Computed values

According to DFT-r2SCAN, the 99Ru Mössbauer spectrum of Co3RuGa4 [No. 47] has an isomer shift against Ru metal (Ru) of -0.55 mm/s, a quadrupole coupling (Ru) of -0.12 mm/s, a field gradient Vzz (Ru) of -1.49 ×10²¹ V/m² and a field gradient's asymmetry (Ru) of 0.46.
At the DFT-r2SCAN level, the 99Ru Mössbauer spectrum of Ca3Ru2Ga9 [No. 71] shows an isomer shift against Ru metal (Ru) of -0.58 mm/s, a quadrupole coupling (Ru) of 0.30 mm/s, a field gradient Vzz (Ru) of 3.91 ×10²¹ V/m² and a field gradient's asymmetry (Ru) of 0.99.
At the DFT-r2SCAN level, the 99Ru Mössbauer spectrum of CaRu2C2 [No. 139] shows an isomer shift against Ru metal (Ru) of -0.29 mm/s, a quadrupole coupling (Ru) of 0.92 mm/s, a field gradient Vzz (Ru) of 11.8 ×10²¹ V/m² and a field gradient's asymmetry (Ru) of 0.00.
According to DFT-r2SCAN, the 99Ru Mössbauer spectrum of Ru2IrGa4 [No. 139] has an isomer shift against Ru metal (Ru) of -0.60 mm/s, a quadrupole coupling (Ru) of 0.17 mm/s, a field gradient Vzz (Ru) of 2.16 ×10²¹ V/m² and a field gradient's asymmetry (Ru) of 0.99.